Calculated properties

crystal  symmetry  system  method  remark  orientationally averaged effective hole mass (harmonic average) [m_0]
orthorhombic Au2SiSe3  Cmc2_1, no. 36  on the lattice of Ag2SiSe3  EV93  -  0.895
triclinic C10H12N4O5Te  P1, no. 1  -  rVV10  doubtful  3.811